Computed values

* polar Pca2₁ HfO₂ containing Fe on 6.25% of cation sites together with compensating O-site vacancies on 1.56% of O sites, stress-free, single Hf₃₀Fe₂O₆₃ special quasirandom structure, lowest-barrier path found without constraints for polarization reversal in 32 formula units: LDA (remark: not checked against measurements) ΔE_sw (switching barrier) 41.1 meV per formula unit
* interstitial H in amorphous In-Ga-O with an In/Ga atomic ratio of 1/2, site-averaged value: DD-PBE0 + transition-state theory with r²SCAN prefactors (remark: a learned potential made the glass; not checked against measurements) log₁₀ Γ (Γ in s⁻¹), minimum-barrier O-to-O proton hop, charge +1, T = 100 °C 3.6, log₁₀ Γ (Γ in s⁻¹), minimum-barrier O-to-O proton hop, charge +1, T = 250 °C 5.9, log₁₀ Γ (Γ in s⁻¹), minimum-barrier O-to-O proton hop, charge +1, T = 400 °C 7.5
* porous low-k organosilicate glass (SiCOH) with two methyl groups per three Si atoms (simulated as Si₂₇C₁₈O₄₅H₅₄), reaction Si-O + HCl → Si-Cl + H-O of one molecule with one Si-O bond, pre-reactive complex for attack on Si with 3 O and 1 C neighbours, at one 1.64 Å bond chosen for a low-lying transition state, the departing O joined to 2 Si at 133° to the bond: r²SCAN+rVV10 (remark: the glass is a bond-switching model) d(Si–O) between the attacked and leaving atoms 1.65 Å, distance of the molecule's chlorine atom from the attacked silicon atom 4.18 Å, distance d(Cl–H) between the molecule's Cl and the H being transferred 1.30 Å, leaving O–transferred H separation 1.87 Å
* Ru(Me-amd)(CO) adsorbed on Ru(10-11), Me-amd: N,N'-dimethylacetamidinate: rev-vdW-DF2 (remark: close to its periodic image, so may depend on the cell's size) minimum Ru(ads)-Ru(surf) bond distance 2.49 Å, minimum adsorbate–surface N–Ru distance 2.04 Å, minimum adsorbate–surface C–Ru distance 2.16 Å, minimum adsorbate–surface O–Ru distance 2.27 Å, length of the Ru–N bond in the adsorbed state 2.08 Å, longest carbon-nitrogen bond length in the adsorbate 1.49 Å
* bare, unpassivated (0001) surface of the α polymorph of Al₂O₃, C atom (bonded to O and 2 C, and to O of the surface) of intact adsorbed hexafluoroacetylacetone (enol), areal coverage of 0.73 per square nanometer: PBEsol ΔSCF on r²SCAN+rVV10 geometries (remark: not checked against measurements; at best metastable, as a reacted form is lower; a bond of the surface opens) C 1s core-level shift (CLS) with respect to the C atom of the free Hhfac molecule that is bonded to O and 2 C and lies 1.23, 1.43 and 1.54 Å from its heavy neighbours -0.14 eV
* the gas-phase reaction GeMe3(OMe) → GeHMe3 + HCHO: transition-state theory on CCSD(T)//PBE0-D3(BJ) (remark: not checked against measurements) log10 of the high-pressure-limit rate constant in s⁻¹ at 200 °C -17.7, log10 of the high-pressure-limit rate constant in s⁻¹ at 300 °C -12.4, log10 of the high-pressure-limit rate constant in s⁻¹ at 400 °C -8.6
* gas-phase dissociative electron attachment e⁻ + InMe2(NiPr2) → InMe(NiPr2) + CH3⁻: ωB97M-V//ωB97X-D3(BJ) (remark: not checked against measurements) thermodynamic threshold energy at 0 K 2.72 eV
* a-InGaZnO (In:Ga:Zn = 1:1:4), Ga atom (bonded to 4 O; 3.12 Å from the defect) at interstitial H (charge +1; as a hydroxyl; nearest metals Ga at 2.4 Å, Zn at 2.6 Å, In at 2.6 Å, Ga at 3.1 Å and Ga at 3.5 Å): HSE06 on r²SCAN geometries (remark: such values missed their lab check; a learned potential made the glass) ⁷¹Ga quadrupole coupling C_Q (eQV_zz/h) 14.4 MHz
* zinc-blende gallium(III) arsenide (F4̄3m, no. 216), Moᵢ center, N_defect = 1E+20 cm-3, zero defect charge: PBEsol (partly with r²SCAN force constants) + T-matrix and Boltzmann transport (remark: the same calculation in r2SCAN missed its lab check; from a small supercell, whose images affect the defect strongly; the force constants are rough) κ_lat at 300 K with defect-induced IFC changes alone (defect mass set to zero) 19.1 W m⁻¹ K⁻¹
* cyclo[CH(O)CHCH₂CH₂CHCH]* on Ir(211): rev-vdW-DF2 net Bader charge of the adsorbate -0.49 e, adsorbate-induced work function change, one adsorbate per 1.09 nm² -0.69 eV, upper end of the adsorbate's harmonic vibrational spectrum 3032 1/cm
* β-Si3N4(0001) with 6.0 OH and 6.0 NH per nm², reaction O-H* + MoCl5 → O-MoCl4* + HCl at a full inhibitor layer of (dimethylamino)trimethylsilane (bound by SiMe3(NMe2) + H* → SiC3H9* + C2H7N; 2.0 per nm²), less one molecule per cell,, 1.50 nm² cell: optB88-vdW//r²SCAN+rVV10 (remark: not checked against measurements; the slab has a lower form) ΔE_r for forming the adsorbed products from the non-interacting reactants -1.04 eV, energy of the separated products relative to the separated reactants -0.80 eV
* otherwise H-terminated 4H-SiC(0001̄), reaction NH2* → NH* + H* (decomposition of an adsorbed fragment; the group's H moves to a surface C atom that is two bonds from its site) at two neighbouring top atoms (C-NH2 and bare C), 0.98 nm² surface cell: transition-state theory on RPBE//r²SCAN+rVV10 (remark: r2SCAN+rVV10 missed its lab check on barriers) log₁₀ of the first-order rate constant for barrier crossing at 1100 °C, in s⁻¹ 9.5, log₁₀ of the first-order rate constant for barrier crossing at 1350 °C, in s⁻¹ 10.1, log₁₀ of the first-order rate constant for barrier crossing at 1600 °C, in s⁻¹ 10.5
* polar Pca2₁ ZrO₂ containing Ca on 3.12% of cation sites together with compensating O-site vacancies on 1.56% of O sites, ε = -3% (biaxial), (111) film, Zr₃₁CaO₆₃ SQS supercell, uniform P reversal along the tetragonal-mediated path: r²SCAN+rVV10 (remark: not checked against measurements; the tetragonal structure is distorted; the reversed state isn't stable) kinetic barrier to reach the tetragonal polymorph 13.5 meV per formula unit
* adsorbate-free TiN(100), ordered monolayer of the thiol C11H24S (R-SH → RS* + ½ H2, R = undecyl), surface density 3.74 molecules per nm², 1 in each cell: rev-vdW-DF2 (remark: not checked against measurements) per-molecule reaction energy ΔE_r (from the uncoated surface and gaseous reactant, ΔE_r < 0 favorable) -1.97 eV, energy change per unit area on reaction of the gas with the uncoated surface (negative if energy is released) -7.4 eV/nm², bare-substrate work function 3.20 eV
* clean (111) surface of copper, reaction [C5H7O2]* + HfCp(NMe2)3 → NMe2* + [C5H7O2]Hf(C5H5)(NMe2)2* (HfCp(NMe2)3 = (cyclopentadienyl)tris(dimethylamido)hafnium) at a full inhibitor layer of acetylacetone (enol) (bound by Hacac → C5H7O2* + ½ H2; 2.7 per nm²), 1.48 nm² surface unit cell, gas-phase pressure of 10 Pa: transition-state theory on optB88-vdW//r²SCAN+rVV10 (remark: not checked against measurements; a product has no bond to the surface, and might desorb; an unconfirmed saddle; with estimated vibrations) common logarithm of the net per-site reaction rate in s⁻¹ at 150 °C, competition from other reactions ignored -9.8, common logarithm of the net per-site reaction rate in s⁻¹ at 250 °C, competition from other reactions ignored -8.4, common logarithm of the net per-site reaction rate in s⁻¹ at 350 °C, competition from other reactions ignored -7.5
* dissociation of CNH* into CN* and H* on N-terminated ε-TaN(101̄1): RPBE//rev-vdW-DF2 (remark: not checked against measurements) reaction energy for separately adsorbed reactants and products -0.73 eV
* a free-standing (110) film of 7 cation layers cut from zinc blende (F-43m) AlN, indexed on a 4.4 × 4.4 × 4.4 Å cell, bare: one-shot HSE06 on r²SCAN+rVV10 orbitals and geometries (remark: not checked against measurements) surface energy σ (mean of both faces) 2.5 J/m2, energy referenced to the bulk hexagonal wurtzite (P63mc) crystal 642.2 meV per cation, energy of the crystal that it was cut from relative to the bulk wurtzite (P63mc) phase 51.4 meV per cation
* zircon-type ZrSiO₄, Y_Zr center, lowest-energy configuration for each charge state: HSE06 (remark: not checked against measurements) E(+1/0) - E_VBM 0.08 eV, pressure derivative of the (+1/0) level position above the valence-band maximum -4 meV/GPa, ∂(E_CBM − ε(+1/0))/∂P 32 meV/GPa
* the gas-phase dissociative ionization e⁻ + SiH3(nBu) → SiH3 + nBu⁺ (rearranged) + 2 e⁻: B2GP-PLYP-D3(BJ)//ωB97X-D3(BJ) (remark: not checked against measurements) thermodynamic threshold energy at 0 K 10.59 eV
* body-centered cubic molybdenum, migration of the Zn_Mo–V_Mo pair, path: the lowest for long-range travel: PBEsol (remark: this method missed its lab check) migration volume (positive if pressure raises the barrier) 0.2 Å3, rate of change of the diffusion barrier with equibiaxial tensile strain in the (110) plane, lowest value over orientations -45 meV/%, highest slope of migration energy vs. tensile biaxial strain in the (110) plane among hop orientations 43 meV/%, lower limit over orientations of the slope of hopping barrier versus tensile strain, uniaxial loading along [100] -4 meV/%, maximum strain derivative of the migration barrier over orientations, uniaxial stress along [100] (tensile strain positive) 2 meV/%
* a-InGaZnO (In:Ga:Zn = 1:3:6), Zn atom (neighbours O at 1.89, 1.90 and 1.98 Å; nearest metal Ga at 2.71 Å; 2.4 Å from the defect) at an O vacancy (charge +2; the missing O was bonded to 1 Ga and 3 Zn; nearest metals Zn at 1.9 Å, Zn at 2.4 Å, Ga at 2.8 Å, Zn at 3.0 Å and Zn at 3.1 Å): HSE06 ΔSCF on r²SCAN geometries (remark: not checked against measurements; a learned potential made the glass; without the cell's charged background, about 0.2 eV higher per unit of positive charge) Zn 2p BE shift vs. mean Zn BE of the defect-free film 0.56 eV
* InGaZnO4 (P2/m), Sn on Ga's site next to interstitial F, with its cations ordered, in its lowest form at each charge: HSE06 (remark: the supercell may bias an open shell's anisotropy; not checked against measurements) minimum principal component of the elastic dipole tensor, charge state +1, Fermi level at the valence band maximum (positive for expansion) 18.9 eV, intermediate principal value of the elastic dipole tensor (positive = expansive) for charge state +1, Fermi level at the VBM 20.2 eV, P_max(q = +1, E_F = E_VBM), largest eigenvalue of the elastic dipole tensor (positive = expansion) 23.4 eV
* decomposition of adsorbed CH₃NH to adsorbed CH₂NH and adsorbed H on silicon-terminated TiSi(210) (indexed with b < c < a): harmonic transition-state theory on optB88-vdW//rev-vdW-DF2 (remark: the same calculation in rev-vdW-DF2 missed its lab check on barriers) log10 of the rate constant of the forward reaction in s⁻¹ at 200 °C 3.6, log10 of the rate constant of the forward reaction in s⁻¹ at 300 °C 5.2, log10 of the rate constant of the forward reaction in s⁻¹ at 400 °C 6.3, common logarithm of the rate constant of the back reaction in s⁻¹ per site, at 300 °C and unit coverages 8.5
* the aqueous cleavage of the Sb-O bond of Sb(OH)2-OSb(OH)2 (a cluster model of the native oxide of a III-V compound of Sb) by H3PO4, 3 further explicit waters, etchant at 1 mol/L, associative path: ωB97M-V/SMD//B3LYP-D4 (remark: this method missed its lab check) electronic complexation energy (reactant complex minus separated reactants) -60.8 kJ mol⁻¹, electronic energy ΔE of transition state 1 (hydrogen transfer and Sb–O bond formation) referenced to the free reactants -43.1 kJ mol⁻¹, electronic energy of the intermediate (IM, adduct) relative to the separated-reactant asymptote -66.5 kJ mol⁻¹, electronic energy of the product complex relative to the isolated reactants -56.6 kJ mol⁻¹